Relaxed structures from a DFT study of an In vacancy near the interface of Al2O3 on As-terminated In0.5Ga0.5As(001)

They can include metastable forms and reference structures, such as a clean host or a free molecule. Learned potentials proposed many of the starting structures, and made any amorphous part.

A periodic cell (Al58As56Ga24H4In23O81, charge +2, net moment 1 μB), relaxed in r2SCAN:
246
Lattice="11.849 0 0 0 11.7451 0 -0.5169 -0.4714 31.2563" pbc="T T T"
As 7.959 2.091 0.227
As 4.085 4.688 0.158
As 8.128 7.744 0.24
As 0.922 0.818 0.38
H 5.148 5.754 0.37
As 0.451 6.374 0.514
As 9.628 9.699 0.601
As 3.962 9.942 0.648
As 11.701 2.774 1.488
In 5.725 2.986 1.597
Ga 8.576 0.038 1.667
Ga 2.457 5.698 1.709
In 11.799 8.599 1.709
In 5.913 8.664 1.759
Ga 2.657 11.66 1.824
Ga 8.749 6.247 2.097
As 10.235 1.412 3.042
As 4.197 1.396 3.081
As 7.401 4.427 3.08
As 4.079 7.152 3.083
As 1.317 4.003 3.158
As 1.431 10.085 3.266
As 7.376 10.242 3.261
As 10.258 7.401 3.52
Ga 8.787 2.873 4.557
Ga 2.805 2.727 4.666
In 11.714 5.6 4.732
In 5.706 5.771 4.66
Ga 2.836 8.633 4.677
In 11.672 11.606 4.665
In 5.703 11.67 4.684
Ga 8.715 8.783 4.836
As 7.394 1.401 6.034
As 1.447 1.294 6.139
As 4.144 4.238 6.098
As 1.469 7.151 6.111
As 7.29 7.252 6.141
As 4.149 10.147 6.131
As 10.044 4.246 6.17
As 10.102 10.224 6.219
Ga 8.705 -0.052 7.614
In 5.777 2.802 7.595
In 11.697 2.78 7.62
Ga 2.809 5.717 7.603
Ga 8.666 5.77 7.61
In 11.707 8.643 7.612
Ga 2.791 11.584 7.639
In 5.736 8.716 7.669
As 4.178 1.321 9.066
As 10.081 1.348 9.08
As 1.429 4.283 9.059
As 7.324 4.302 9.077
As 4.142 7.183 9.061
As 10.055 7.213 9.063
As 1.432 10.123 9.089
As 7.359 10.209 9.07
Ga 2.801 2.811 10.522
Ga 8.723 2.835 10.522
In 11.632 5.713 10.547
In 5.772 -0.115 10.607
In 11.671 -0.14 10.556
In 5.707 5.743 10.588
Ga 2.783 8.623 10.552
Ga 8.71 8.723 10.553
As 1.403 1.389 11.971
As 7.376 1.421 12.016
As 10.079 4.218 12.037
As 1.371 7.178 11.997
As 7.318 7.24 11.991
As 4.195 10.059 11.979
As 10.087 10.166 12.039
As 4.132 4.24 12.05
Ga 2.802 -0.15 13.296
Ga 8.662 5.722 13.402
Ga 8.768 -0.012 13.481
Ga 2.676 5.673 13.479
In -0.181 8.658 13.519
In -0.162 2.791 13.594
In 5.799 2.846 13.568
In 5.763 8.647 13.598
As 4.138 1.25 14.785
As 1.435 10.262 14.809
As 4.014 7.117 14.918
As 9.972 7.144 14.87
As 7.419 10.28 14.885
As 10.131 1.344 15.137
As 1.387 4.254 15.128
As 7.32 4.431 15.05
Ga 8.785 8.787 16.315
Ga 2.854 8.861 16.262
In 5.623 -0.2 16.369
Ga 2.779 2.53 16.405
Ga 8.698 2.936 16.462
In 11.524 5.785 16.485
In -0.086 -0.229 16.617
In 5.515 5.726 16.582
As 0.762 7.975 17.487
As 6.586 7.976 17.508
H 8.418 0.331 17.733
As 2.122 0.593 17.787
As 7.312 1.37 17.755
As 4.548 3.52 17.756
As 10.647 9.465 17.924
As 4.666 9.601 17.857
As 9.975 4.507 18.235
H 1.099 7.694 18.938
Al 2.99 3.957 19.441
O 9.585 -0.258 19.74
O 1.386 4.663 19.756
O 6.857 5.896 19.825
Al -0.185 3.739 19.854
Al 6.898 7.843 19.909
O -0.023 1.951 19.966
Al 8.615 5.709 19.963
Al 1.557 1.054 20.085
Al 7.438 1.744 20.184
O 6.914 9.613 20.196
O 4.49 0.352 20.326
O 8.756 7.482 20.402
Al 10.379 1.04 20.492
O 9.11 2.325 20.517
Al 8.308 10.664 20.52
O 3.8 5.162 20.569
Al 5.602 10.822 20.627
O 2.723 2.505 20.678
O 6.072 2.797 20.714
Al 4.478 1.962 20.775
O 7.104 0.169 20.95
Al 5.455 5.746 20.879
Al 2.109 5.842 21.047
O 5.435 7.513 21.094
O 1.137 -0.117 21.295
O 2.614 7.518 21.427
O 11.124 3.86 21.583
O 8.723 4.956 21.594
O 0.364 6.396 21.607
Al 9.832 8.242 21.657
O -0.321 8.898 21.858
O 9.107 9.863 21.885
Al 9.315 3.32 22.002
Al 4.126 8.314 22.018
O 4.712 10.034 22.024
O 10.48 0.722 22.276
O 6.222 5.13 22.413
Al 1.062 7.852 22.405
Al 0.644 10.403 22.375
O 4.394 2.647 22.519
Al 6.159 3.331 22.466
O 1.957 4.753 22.505
O 7.774 2.554 22.647
Al 0.159 4.986 22.618
Al 2.679 3.18 22.72
Al 7.911 5.899 22.908
O 9.276 7.158 22.992
O 1.913 9.396 23.062
Al 9.727 10.849 23.211
Al 11.388 1.828 23.336
O 1.218 2.398 23.325
Al 4.769 10.97 23.584
O 10.08 2.988 23.664
O 4.085 7.719 23.732
O 5.872 0.738 23.756
O 11.402 10.734 23.831
O 8.457 0.009 24.011
Al 7.461 1.465 23.999
O 3.511 0.505 24.135
O 1.221 7.29 24.111
O 7.077 7.052 24.234
O 6.097 3.151 24.328
O 11.43 5.159 24.315
Al 4.612 1.938 24.425
O 8.304 4.856 24.376
O 6.108 9.996 24.381
O 9.043 9.429 24.547
O 3.191 3.29 24.625
Al 8.792 7.709 24.623
Al 2.565 8.554 24.579
Al 5.385 7.186 24.785
Al 9.942 4.285 24.873
O 3.739 9.962 24.876
O -0.088 1.409 25.042
Al 7.696 10.436 24.96
Al 6.673 4.636 25.099
Al 1.494 2.397 25.22
O 5.108 5.481 25.28
Al 0.813 6.049 25.319
Al -0.151 -0.292 25.407
Al 2.992 -0.301 25.686
O 7.902 1.659 25.793
Al 3.601 4.605 25.795
O 2.472 5.887 25.95
O 9.532 6.966 25.983
Al 5.294 9.847 25.998
O 1.322 10.747 26.005
O 2.422 1.3 26.298
O 4.923 1.952 26.263
O 0.941 3.683 26.27
O 5.322 8.085 26.328
O 9.859 3.455 26.43
O 2.218 8.429 26.358
O 10.304 0.004 26.5
Al 9.54 1.648 26.562
O 7.083 10.269 26.605
Al 6.549 2.324 26.725
O 6.836 4.087 26.75
O 0.294 6.68 26.91
O 4.378 11.096 26.908
Al 10.601 7.523 27.224
O 11.137 9.225 27.304
O 3.514 3.843 27.443
Al 1.119 9.533 27.374
Al 3.488 2.032 27.52
Al 2.139 6.95 27.477
Al 1.047 3.647 28.008
Al 5.213 7.592 28.046
Al 10.593 10.801 28.007
Al 9.68 3.696 28.242
O 9.366 1.923 28.342
O 3.83 6.513 28.266
Al 7.643 10.029 28.27
O 6.875 2.015 28.404
Al 6.76 4.801 28.355
O 6.599 6.54 28.423
O 8.321 8.472 28.44
O 0.408 11.113 28.491
O 1.812 2.129 28.645
O 1.664 5.275 28.701
O 1.756 8.417 28.714
O 9.018 11.107 28.736
Al 4.724 11.23 28.659
O 11.301 4.095 28.765
O 8.464 4.861 28.826
O 10.307 6.745 28.815
O 4.688 9.121 28.807
O 4.413 1.333 28.911
Al 3.605 4.867 28.952
Al 8.429 6.83 29.034
O 6.509 11.184 29.033
Al 7.992 0.817 29.173
O 5.416 4.081 29.225
O 2.934 11.028 29.217
Al 1.519 0.477 29.371
Al -0.09 5.75 29.368
Al 3.053 9.256 29.562
Al 5.652 2.339 29.671
H 9.452 9.39 30.402

A periodic cell (Al58As56Ga24H4In23O81, charge +2, net moment 1 μB), relaxed in r2SCAN:
246
Lattice="11.849 0 0 0 11.7451 0 -0.5169 -0.4714 31.2563" pbc="T T T"
As 7.929 2.086 0.189
As 4.164 4.777 0.194
H 5.269 5.816 0.32
As 0.667 6.603 0.275
As 8.456 7.652 0.266
As 1.216 1.14 0.385
As 9.719 9.784 0.603
As 3.901 9.525 0.924
As 11.339 4.54 1.124
In 6.353 8.818 1.441
In 5.758 3.052 1.605
Ga 2.57 5.939 1.666
Ga 8.646 0.209 1.827
In 11.758 8.638 1.832
Ga 2.689 11.628 1.797
Ga 9.324 5.878 1.992
As 3.971 7.696 2.724
As 10.247 1.773 2.867
As 4.131 1.506 3.021
As 7.442 4.523 3.017
As 1.165 4.487 3.055
As 7.355 10.378 3.246
As 1.289 10.306 3.289
As 10.177 7.489 3.559
Ga 2.633 2.889 4.478
Ga 8.745 2.9 4.505
In 11.456 0.185 4.555
In 5.865 5.911 4.575
Ga 2.73 8.888 4.643
In 5.652 0.088 4.653
Ga 8.7 8.967 4.799
In 11.712 5.879 4.878
As 4.04 4.487 5.861
As 1.369 1.467 6.046
As 7.325 1.539 6.04
As 9.997 4.366 6.114
As 7.289 7.438 6.125
As 4.116 10.309 6.104
As 1.482 7.411 6.172
As 10.073 10.413 6.182
In 5.679 3.014 7.471
Ga 2.744 0.028 7.569
Ga 8.651 0.085 7.599
In 11.649 2.937 7.581
Ga 2.801 5.888 7.561
Ga 8.656 5.881 7.572
In 5.691 8.866 7.646
In 11.663 8.873 7.617
As 4.133 1.512 8.992
As 1.413 4.431 9.004
As 7.264 4.439 9.019
As 10.028 7.361 9.019
As 10.05 1.483 9.053
As 4.133 7.316 9.05
As 1.416 10.319 9.076
As 7.325 10.337 9.057
In 5.728 0.047 10.543
Ga 2.764 2.957 10.49
Ga 8.675 2.958 10.476
In 11.609 5.854 10.499
Ga 2.754 8.768 10.515
Ga 8.68 8.841 10.533
In 11.634 0.013 10.554
In 5.69 5.868 10.577
As 4.176 10.199 11.934
As 1.384 1.526 11.958
As 7.347 1.537 11.988
As 10.051 4.343 11.985
As 4.111 4.359 12.034
As 1.35 7.305 11.964
As 7.306 7.351 11.982
As 10.068 10.275 12.023
Ga 2.778 -0.038 13.273
Ga 8.648 5.822 13.39
Ga 8.736 0.085 13.457
Ga 2.651 5.793 13.454
In -0.205 8.757 13.509
In -0.197 2.917 13.564
In 5.774 2.948 13.552
In 5.737 8.768 13.559
As 4.126 1.336 14.773
As 1.434 10.351 14.792
As 4.004 7.226 14.893
As 9.965 7.224 14.873
As 7.4 10.366 14.873
As 7.314 4.514 15.04
As 10.117 1.436 15.102
As 1.371 4.356 15.105
Ga 2.843 8.944 16.265
Ga 8.77 8.867 16.307
In 5.604 -0.124 16.363
Ga 2.767 2.627 16.383
Ga 8.69 3.002 16.45
In 5.492 5.806 16.549
In 11.511 5.853 16.498
In -0.098 -0.144 16.585
As 6.586 8.022 17.517
As 0.753 8.053 17.479
H 8.418 0.379 17.695
As 7.314 1.422 17.741
As 4.544 3.596 17.73
As 2.112 0.677 17.763
As 10.642 9.55 17.906
As 4.684 9.663 17.87
As 10.001 4.506 18.246
H 1.095 7.79 18.932
Al 2.994 3.92 19.455
O 9.546 -0.283 19.748
O 1.387 4.621 19.795
O 6.855 5.855 19.831
Al -0.182 3.7 19.886
Al 6.893 7.79 19.919
O -0.023 1.908 19.994
Al 8.616 5.662 19.972
Al 1.567 1.017 20.091
Al 7.437 1.706 20.177
O 6.903 9.549 20.235
O 4.437 0.29 20.355
O 8.761 7.435 20.393
Al 10.372 0.996 20.496
O 9.111 2.285 20.529
Al 8.283 10.619 20.531
O 3.799 5.102 20.61
Al 5.561 10.752 20.598
O 2.735 2.467 20.696
O 6.058 2.741 20.727
Al 4.473 1.894 20.816
O 7.065 0.124 20.914
Al 5.456 5.685 20.892
Al 2.106 5.776 21.095
O 5.424 7.449 21.112
O 1.156 -0.182 21.282
O 2.597 7.452 21.47
O 11.131 3.808 21.621
O 8.715 4.896 21.601
O 0.358 6.321 21.68
Al 9.832 8.187 21.652
O -0.315 8.835 21.859
O 9.114 9.813 21.879
Al 9.322 3.268 22.021
Al 4.115 8.243 22.045
O 4.699 9.961 22.028
O 10.492 0.661 22.279
O 6.222 5.065 22.43
Al 0.669 10.336 22.365
Al 6.163 3.264 22.483
Al 1.043 7.784 22.459
O 4.401 2.568 22.55
O 1.973 4.696 22.557
O 7.78 2.492 22.656
Al 2.69 3.12 22.744
Al 0.174 4.908 22.689
Al 7.908 5.828 22.922
O 9.266 7.093 22.976
O 1.918 9.325 23.089
Al 9.758 10.799 23.191
Al 11.402 1.764 23.343
O 1.23 2.333 23.331
Al 4.784 10.888 23.584
O 10.09 2.921 23.687
O 5.892 0.655 23.753
O 4.074 7.634 23.762
O 11.422 10.656 23.822
O 8.472 -0.07 23.994
Al 7.48 1.388 23.997
O 3.531 0.403 24.152
O 1.155 7.268 24.198
O 6.103 3.071 24.346
O 7.086 6.978 24.262
Al 4.627 1.844 24.435
O 8.302 4.783 24.395
O 11.442 5.081 24.391
O 6.118 9.908 24.381
O 9.067 9.353 24.549
O 3.201 3.193 24.648
Al 8.821 7.635 24.612
Al 2.557 8.487 24.617
Al 5.387 7.106 24.803
Al 9.937 4.212 24.909
O 3.76 9.864 24.903
Al 7.712 10.355 24.934
O -0.054 1.303 25.028
Al 6.664 4.559 25.119
Al 1.519 2.284 25.238
O 5.091 5.403 25.299
Al 0.732 6.05 25.431
Al -0.112 11.35 25.405
Al 3.017 11.334 25.71
O 7.941 1.576 25.782
Al 3.571 4.522 25.812
O 9.651 6.888 25.918
O 2.407 5.782 25.988
Al 5.324 9.757 26.008
O 1.349 10.619 26.016
O 2.454 1.181 26.312
O 4.961 1.806 26.261
O 0.964 3.515 26.331
O 5.352 8 26.359
O 2.229 8.307 26.405
O 10.375 -0.063 26.532
O 9.86 3.372 26.457
Al 9.569 1.565 26.577
O 7.122 10.19 26.589
Al 6.579 2.223 26.712
O 6.838 3.996 26.765
O 4.38 10.937 26.974
O 0.252 6.567 27.15
Al 10.391 7.582 27.326
O 3.573 3.72 27.434
O 11.184 9.17 27.357
Al 1.169 9.424 27.436
Al 3.541 1.905 27.524
Al 2.213 6.844 27.528
Al 10.699 10.767 28.045
Al 1.102 3.473 28.056
Al 5.249 7.478 28.068
O 3.889 6.379 28.249
O 8.531 8.329 28.207
Al 7.761 9.904 28.216
Al 9.707 3.59 28.28
O 9.412 1.813 28.363
O 6.913 1.854 28.37
Al 6.787 4.699 28.379
O 6.65 6.457 28.465
O 0.539 10.989 28.532
O 1.917 1.983 28.675
O 11.345 4.016 28.731
O 1.752 5.12 28.694
O 9.094 10.999 28.746
Al 4.792 11.066 28.717
O 10.25 6.636 28.835
O 1.836 8.289 28.777
O 4.465 1.181 28.913
O 8.477 4.734 28.862
O 4.754 8.946 28.924
Al 3.648 4.735 28.954
Al -0.035 5.746 28.996
O 6.594 10.994 29.043
Al 8.438 6.746 29.08
Al 8.033 0.696 29.19
O 5.445 3.947 29.221
Al 1.677 0.316 29.448
O 3.077 10.831 29.411
Al 5.709 2.203 29.655
Al 3.132 9.054 29.707
H 9.668 9.424 30.43

A periodic cell (Al58As56Ga24H4In23O81, charge +2, net moment 1 μB), relaxed in r2SCAN:
246
Lattice="11.849 0 0 0 11.7451 0 -0.5169 -0.4714 31.2563" pbc="T T T"
As 7.923 2.085 0.191
As 4.156 4.772 0.193
H 5.26 5.811 0.323
As 0.653 6.595 0.288
As 8.454 7.637 0.265
As 1.207 1.133 0.381
As 9.709 9.776 0.599
As 3.899 9.521 0.92
As 11.328 4.527 1.133
In 6.352 8.809 1.434
In 5.751 3.047 1.606
Ga 2.563 5.931 1.67
Ga 8.64 0.203 1.824
In 11.744 8.638 1.837
Ga 2.684 11.622 1.792
Ga 9.315 5.872 1.995
As 3.963 7.692 2.721
As 10.24 1.768 2.867
As 4.124 1.499 3.02
As 7.434 4.517 3.019
As 1.158 4.479 3.06
As 7.348 10.372 3.243
As 1.285 10.302 3.288
As 10.169 7.482 3.563
Ga 2.627 2.883 4.48
Ga 8.737 2.894 4.506
In 11.45 0.18 4.555
In 5.857 5.907 4.577
Ga 2.724 8.882 4.642
In 5.646 0.081 4.651
Ga 8.693 8.963 4.798
In 11.705 5.873 4.881
As 4.033 4.481 5.862
As 1.363 1.461 6.047
As 7.318 1.532 6.04
As 9.99 4.36 6.115
As 7.282 7.434 6.125
As 4.11 10.304 6.103
As 1.477 7.406 6.173
As 10.067 10.408 6.181
In 5.673 3.008 7.47
Ga 2.738 0.022 7.569
Ga 8.645 0.08 7.598
In 11.642 2.932 7.582
Ga 2.796 5.883 7.562
Ga 8.649 5.875 7.572
In 5.685 8.861 7.646
In 11.656 8.868 7.616
As 4.127 1.506 8.992
As 1.407 4.425 9.004
As 7.258 4.433 9.018
As 10.022 7.356 9.019
As 10.043 1.477 9.052
As 4.128 7.311 9.05
As 1.41 10.313 9.076
As 7.319 10.331 9.057
In 5.723 0.042 10.543
Ga 2.758 2.952 10.49
Ga 8.669 2.953 10.476
In 11.604 5.849 10.498
Ga 2.748 8.763 10.515
Ga 8.674 8.836 10.533
In 11.628 0.007 10.553
In 5.685 5.862 10.576
As 4.171 10.193 11.933
As 1.379 1.52 11.958
As 7.342 1.531 11.987
As 10.046 4.338 11.984
As 4.106 4.353 12.033
As 1.345 7.3 11.964
As 7.301 7.345 11.981
As 10.063 10.27 12.022
Ga 2.773 -0.043 13.272
Ga 8.643 5.816 13.389
Ga 8.732 0.079 13.456
Ga 2.647 5.787 13.453
In -0.21 8.752 13.508
In -0.201 2.912 13.563
In 5.769 2.943 13.551
In 5.732 8.762 13.558
As 4.121 1.331 14.772
As 1.43 10.345 14.792
As 4 7.22 14.893
As 9.96 7.218 14.872
As 7.395 10.36 14.872
As 7.31 4.507 15.039
As 10.113 1.43 15.101
As 1.367 4.35 15.104
Ga 2.839 8.938 16.265
Ga 8.766 8.862 16.306
In 5.6 -0.13 16.362
Ga 2.764 2.621 16.382
Ga 8.686 2.996 16.448
In 5.489 5.8 16.548
In 11.507 5.848 16.496
In -0.101 -0.149 16.584
As 0.749 8.047 17.478
As 6.583 8.017 17.515
H 8.415 0.373 17.694
As 7.31 1.415 17.739
As 4.542 3.589 17.728
As 2.11 0.671 17.762
As 10.638 9.544 17.905
As 4.681 9.657 17.87
As 9.997 4.5 18.242
H 1.091 7.784 18.931
Al 2.99 3.913 19.452
O 9.542 -0.29 19.747
O 1.384 4.614 19.79
O 6.853 5.85 19.828
Al -0.185 3.692 19.879
Al 6.89 7.785 19.917
O -0.027 1.9 19.991
Al 8.613 5.658 19.969
Al 1.563 1.01 20.09
Al 7.432 1.7 20.174
O 6.9 9.544 20.234
O 4.433 0.284 20.353
O 8.759 7.43 20.392
Al 10.368 0.99 20.495
O 9.107 2.279 20.526
Al 8.279 10.614 20.532
O 3.796 5.097 20.606
Al 5.558 10.746 20.597
O 2.73 2.461 20.697
O 6.054 2.736 20.724
Al 4.47 1.888 20.814
O 7.061 0.119 20.913
Al 5.453 5.68 20.888
Al 2.104 5.771 21.09
O 5.422 7.444 21.109
O 1.153 -0.188 21.282
O 2.596 7.446 21.468
O 11.125 3.802 21.613
O 8.712 4.892 21.599
O 0.356 6.318 21.671
Al 9.829 8.182 21.651
O -0.318 8.829 21.861
O 9.111 9.808 21.879
Al 9.317 3.263 22.017
Al 4.115 8.236 22.043
O 4.696 9.956 22.027
O 10.488 0.656 22.277
O 6.219 5.06 22.426
Al 0.665 10.331 22.367
O 4.398 2.563 22.548
Al 6.159 3.26 22.48
Al 1.042 7.778 22.457
O 1.967 4.688 22.55
O 7.776 2.488 22.653
Al 2.686 3.113 22.739
Al 0.168 4.904 22.677
Al 7.904 5.824 22.92
O 9.264 7.09 22.976
O 1.913 9.319 23.091
Al 9.753 10.793 23.193
Al 11.396 1.758 23.343
O 1.226 2.325 23.33
Al 4.782 10.883 23.584
O 10.085 2.917 23.681
O 5.888 0.651 23.753
O 4.075 7.63 23.761
O 11.419 10.656 23.823
O 8.468 -0.073 23.994
Al 7.476 1.385 23.996
O 3.528 0.4 24.149
O 1.164 7.251 24.192
O 6.1 3.067 24.344
O 7.084 6.977 24.256
Al 4.623 1.84 24.433
O 8.298 4.779 24.392
O 11.44 5.073 24.38
O 6.115 9.903 24.38
O 3.198 3.192 24.644
Al 8.815 7.633 24.611
Al 2.557 8.479 24.615
O 9.062 9.351 24.551
Al 5.388 7.104 24.804
Al 9.934 4.207 24.903
O 3.757 9.861 24.901
Al 7.708 10.355 24.938
O -0.064 1.305 25.033
Al 6.665 4.551 25.119
Al 1.514 2.287 25.234
O 5.096 5.4 25.299
Al 0.751 6.018 25.416
Al -0.117 11.351 25.406
Al 3.012 11.333 25.706
O 7.937 1.572 25.781
Al 3.579 4.516 25.811
O 9.638 6.877 25.915
O 2.423 5.781 25.985
Al 5.318 9.757 26.008
O 1.344 10.62 26.016
O 2.447 1.182 26.305
O 4.954 1.806 26.26
O 0.962 3.53 26.319
O 5.35 7.999 26.358
O 2.227 8.308 26.403
O 10.366 -0.073 26.529
O 9.861 3.367 26.451
Al 9.566 1.56 26.574
O 7.11 10.202 26.591
Al 6.574 2.217 26.712
O 6.837 3.989 26.765
O 4.37 10.938 26.972
O 0.258 6.555 27.121
Al 10.458 7.536 27.289
O 11.181 9.155 27.344
O 3.563 3.717 27.436
Al 1.166 9.424 27.433
Al 3.533 1.903 27.522
Al 2.212 6.842 27.523
Al 1.099 3.477 28.047
Al 10.681 10.747 28.039
Al 5.25 7.476 28.069
O 8.473 8.34 28.241
Al 7.736 9.911 28.225
Al 9.704 3.588 28.273
O 3.885 6.379 28.251
O 9.405 1.814 28.359
O 6.905 1.855 28.372
Al 6.787 4.691 28.38
O 6.64 6.444 28.465
O 0.52 10.979 28.529
O 1.901 1.98 28.665
O 11.342 4.012 28.73
O 1.743 5.125 28.693
O 9.081 11.001 28.744
Al 4.778 11.067 28.715
O 10.256 6.642 28.819
O 1.825 8.282 28.773
O 4.452 1.181 28.913
O 8.479 4.735 28.856
O 4.745 8.946 28.921
Al 3.647 4.736 28.955
Al -0.04 5.734 29.029
O 6.575 11.005 29.05
Al 8.434 6.752 29.067
Al 8.029 0.7 29.19
O 5.44 3.942 29.221
Al 1.659 0.311 29.44
O 3.06 10.826 29.401
Al 5.7 2.198 29.655
Al 3.123 9.049 29.702
H 9.662 9.413 30.427

A periodic cell (Al58As56Ga24H4In23O81, charge +2, net moment 1 μB), relaxed in r2SCAN:
246
Lattice="11.849 0 0 0 11.7451 0 -0.5169 -0.4714 31.2563" pbc="T T T"
As 7.934 2.08 0.23
As 4.157 4.759 0.224
As 1.073 1.021 0.311
As 8.352 7.575 0.329
H 5.275 5.782 0.366
As 0.674 6.552 0.496
As 9.629 9.704 0.641
As 4.038 9.832 0.654
As 11.326 4.46 1.241
In 6.118 8.621 1.639
In 5.772 3.02 1.663
Ga 2.687 11.639 1.703
Ga 8.614 0.123 1.838
Ga 2.652 5.871 1.834
In 11.681 8.642 1.918
Ga 9.268 5.824 2.049
As 10.234 1.667 2.901
As 4.103 1.465 3.032
As 1.172 4.405 3.144
As 7.419 4.462 3.126
As 4.166 7.362 3.099
As 1.393 10.224 3.261
As 7.304 10.292 3.255
As 10.141 7.426 3.622
In 11.496 0.042 4.525
Ga 8.738 2.816 4.517
In 5.634 0.025 4.649
Ga 2.625 2.802 4.551
In 5.719 5.828 4.621
Ga 2.807 8.784 4.668
Ga 8.632 8.889 4.835
In 11.701 5.826 4.922
As 4.031 4.332 5.988
As 1.335 1.364 6.075
As 7.312 1.461 6.062
As 9.985 4.296 6.138
As 7.25 7.317 6.147
As 4.12 10.257 6.143
As 1.488 7.352 6.204
As 10.058 10.332 6.181
In 5.671 2.9 7.518
Ga 2.724 -0.044 7.584
Ga 8.647 0.012 7.59
In 11.634 2.865 7.583
Ga 2.788 5.802 7.584
Ga 8.635 5.818 7.572
In 5.696 8.784 7.65
In 11.642 8.8 7.614
As 4.108 1.423 9.033
As 1.39 4.357 9.031
As 7.251 4.37 9.032
As 10.011 7.295 9.029
As 10.028 1.42 9.063
As 4.115 7.257 9.068
As 1.391 10.249 9.086
As 7.32 10.268 9.068
In 5.709 -0.033 10.537
In 11.617 -0.047 10.542
Ga 2.753 2.895 10.495
Ga 8.655 2.905 10.466
In 11.591 5.797 10.489
Ga 2.737 8.719 10.506
Ga 8.672 8.779 10.526
In 5.68 5.806 10.569
As 4.153 10.145 11.949
As 1.367 1.465 11.962
As 7.309 1.487 11.974
As 4.098 4.305 12.043
As 10.029 4.295 11.979
As 1.326 7.268 11.955
As 7.288 7.299 11.982
As 10.052 10.226 12.026
Ga 2.762 -0.078 13.271
Ga 8.692 0.04 13.409
Ga 2.644 5.776 13.41
Ga 8.636 5.776 13.37
In -0.213 2.873 13.524
In -0.221 8.712 13.502
In 5.725 8.725 13.543
In 5.766 2.903 13.553
As 4.122 1.27 14.794
As 1.446 10.295 14.81
As 3.987 7.195 14.875
As 9.945 7.182 14.863
As 7.387 10.329 14.86
As 10.045 1.426 15.038
As 1.33 4.369 15.038
As 7.309 4.481 15.029
Ga 2.813 2.761 16.24
Ga 8.743 8.819 16.283
Ga 2.847 8.878 16.276
In 5.636 -0.172 16.383
In 11.555 11.487 16.425
Ga 8.665 2.98 16.457
In 5.494 5.795 16.503
In 11.488 5.828 16.492
As 0.734 8.016 17.488
As 6.579 7.997 17.51
As 1.677 1.021 17.612
H 8.426 0.373 17.73
As 4.562 3.609 17.675
As 7.311 1.405 17.77
As 10.612 9.504 17.9
As 4.683 9.607 17.878
As 10.004 4.487 18.247
H 1.047 7.755 18.948
Al 3.027 3.939 19.41
O 9.588 -0.263 19.752
O 1.417 4.634 19.763
O 6.881 5.873 19.814
Al -0.151 3.716 19.873
Al 6.919 7.813 19.913
O 0.014 1.92 19.978
Al 8.638 5.681 19.971
Al 1.607 1.028 20.071
Al 7.449 1.725 20.211
O 6.938 9.58 20.204
O 4.473 0.291 20.312
O 8.784 7.456 20.388
Al 10.401 1.022 20.505
O 9.13 2.304 20.53
O 2.781 2.425 20.477
Al 8.321 10.642 20.531
O 3.826 5.118 20.569
Al 5.608 10.775 20.621
O 6.045 2.741 20.728
Al 4.464 1.89 20.819
O 7.101 0.139 20.944
Al 5.477 5.714 20.871
Al 2.139 5.798 21.053
O 5.454 7.48 21.088
O 1.201 -0.187 21.229
O 2.639 7.475 21.422
O 11.152 3.826 21.601
O 8.739 4.927 21.602
O 0.388 6.357 21.613
Al 9.859 8.207 21.653
O -0.289 8.864 21.836
O 9.14 9.832 21.877
Al 9.333 3.295 22.021
Al 4.146 8.275 22.026
O 4.738 9.993 22.031
O 10.539 0.703 22.279
O 6.233 5.092 22.403
Al 1.089 7.819 22.401
Al 0.685 10.368 22.352
O 4.349 2.622 22.523
Al 6.152 3.295 22.475
O 1.983 4.737 22.531
O 7.781 2.524 22.64
Al 0.176 4.962 22.64
Al 2.718 3.228 22.933
Al 7.921 5.863 22.921
O 9.304 7.119 22.981
O 1.952 9.36 23.046
Al 9.763 10.793 23.22
Al 11.412 1.812 23.363
O 1.249 2.382 23.381
Al 4.803 10.926 23.595
O 5.896 0.711 23.732
O 10.094 2.964 23.683
O 4.108 7.665 23.733
O 11.445 10.688 23.812
O 8.492 -0.027 23.996
Al 7.489 1.426 23.995
O 1.231 7.273 24.113
O 3.548 0.457 24.156
O 7.104 7.035 24.21
O 6.095 3.116 24.321
O -0.393 5.122 24.338
O 8.308 4.815 24.39
O 6.152 9.975 24.386
Al 4.649 1.878 24.471
O 9.088 9.396 24.531
Al 8.828 7.674 24.614
Al 2.59 8.521 24.588
O 3.233 3.263 24.699
Al 5.416 7.139 24.783
Al 9.955 4.263 24.909
O 3.78 9.906 24.877
Al 7.742 10.404 24.968
O -0.074 1.342 25.054
Al 6.69 4.569 25.134
Al 1.486 2.317 25.296
O 5.139 5.441 25.304
Al 0.812 6.057 25.336
Al -0.125 -0.365 25.409
Al 3.035 -0.366 25.706
O 7.923 1.613 25.787
Al 3.634 4.581 25.867
O 9.584 6.906 25.949
O 2.463 5.826 25.958
Al 5.35 9.791 26.006
O 1.359 10.678 25.986
O 2.464 1.231 26.32
O 4.959 1.904 26.285
O 0.941 3.591 26.334
O 5.37 8.029 26.324
O 2.248 8.369 26.365
O 10.322 -0.059 26.496
O 9.872 3.407 26.451
Al 9.561 1.593 26.577
O 7.144 10.204 26.607
Al 6.583 2.256 26.762
O 6.856 4.024 26.778
O 0.298 6.64 26.94
O 4.444 11.045 26.898
Al 10.58 7.485 27.248
O 11.161 9.173 27.294
Al 1.149 9.478 27.39
O 3.536 3.791 27.484
Al 2.159 6.893 27.499
Al 3.514 1.975 27.563
Al 5.249 7.521 28.043
Al 10.63 10.746 28.011
Al 1.081 3.571 28.064
O 3.861 6.441 28.246
Al 9.705 3.624 28.278
Al 7.705 9.951 28.276
O 6.916 1.932 28.421
O 9.402 1.852 28.352
Al 6.794 4.741 28.394
O 8.407 8.39 28.381
O 6.628 6.482 28.457
O 0.46 11.033 28.46
O 1.872 2.056 28.658
O 1.68 5.229 28.724
O 1.786 8.34 28.725
Al 4.776 11.154 28.659
O 11.327 4.032 28.805
O 10.332 6.68 28.833
O 4.735 9.045 28.793
O 9.065 11.041 28.756
O 4.459 1.257 28.924
O 8.496 4.792 28.856
Al 3.652 4.817 29.001
O 6.559 11.094 29.035
Al 8.452 6.79 29.112
Al 8.021 0.739 29.218
O 5.441 4.006 29.239
O 2.99 10.925 29.157
Al -0.068 5.7 29.334
Al 1.592 0.368 29.373
Al 3.103 9.174 29.57
Al 5.697 2.263 29.705
H 9.589 9.351 30.473
